Simulation summary

Mn2Pt5Si (Pbam) by DFT-r2SCAN → atomic volume 15 Å3/atom
MgIrPdZn intermetallic (F-43m, cubic) by DFT-r2SCAN → atomic volume 14 Å3/atom
Sc3Rh2Ga4 intermetallic (C2/m, monoclinic) by DFT-r2SCAN → atomic volume 17 Å3/atom
ScNb2Pd9 intermetallic (I4/mmm, tetragonal) by DFT-r2SCAN → atomic volume 15 Å3/atom